First-principles data

Calculations on Na on Si's site in 3C-SiC (space group F-43m) with HSE06 hybrid DFT yield a photoluminescence linewidth at 300 K for recombination of a valence-band hole with the defect in charge state -1 of 0.40 eV.

Calculations on Nb on B's site in h-BN (space group P63/mmc) with DD-RSH-CAM yield a photoluminescence linewidth at 300 K for recombination of a valence-band hole with the defect in charge state 0 of 0.59 eV.

With HSE06 hybrid DFT, we obtain for Al-site Zn (ZnAl) in rhombohedral AlF3 (remark: a lower state may be missing; not checked against measurements) a free-to-bound emission linewidth at 300 K (electron capture in charge state 0) of 0.82 eV.

Calculations on Ru on Y's site in cubic Y2O3 (space group Ia-3) (on the 8a site with 6 O neighbours at a mean 2.28 Å) with HSE06 hybrid DFT yield a photoluminescence linewidth at 300 K for recombination of a valence-band hole with the defect in charge state 0 of 0.65 eV.

Calculations on Er on Al's site in wurtzite AlN (space group P63mc) with DD-RSH-CAM yield a free-to-bound emission linewidth at 300 K (electron capture in charge state +1) of 0.61 eV.

Calculations on Zr on Nb's site in B-Nb2O5 (space group C2/c) with DD-RSH-CAM (remark: this method missed its lab check on levels) yield a free-to-bound emission linewidth at 300 K (electron capture in charge state 0) of 0.80 eV.

With DD-RSH-CAM, we obtain for Mg-site C (CMg) in rock-salt MgO a photoluminescence linewidth at 300 K for recombination of a valence-band hole with the defect in charge state +1 of 1.17 eV.

Calculations on Be on Al's site in GaAl7N8 (space group Cm) (an ordered alloy, on the 4b site with 4 N neighbours at a mean 1.89 Å) with HSE06 hybrid DFT (remark: not checked against measurements) yield a free-to-bound emission linewidth at 300 K (electron capture in charge state 0) of 0.70 eV.